- NiAgIn4 [P4/mmm]: SevenNet-l3i5 (machine-learned potential) B_0 56 GPa
- RuWCN [Pmn2_1]: PET-OMAD-S (machine-learned potential) (remark: doubtful: the cell is unstable against strain in DFT) B_0 304 GPa
- Ir6Zn3Al2Ga [Immm]: SevenNet-l3i5 (machine-learned potential) B_0 206 GPa
- La2AgCu [Amm2]: PET-OMat-S (machine-learned potential) B_0 46 GPa
- ScZr2N3 [P-3m1]: PET-MAD-S 1.6 (machine-learned potential) B_0 210 GPa
- Zr2GaSb3 [P-4m2]: SevenNet-0 (machine-learned potential) B_0 92 GPa
- Sc3Ir2Ag [Cmmm]: PBEsol B_0 146 GPa
- Hf3Ir2Cu [P4/mmm]: PBEsol B_0 190 GPa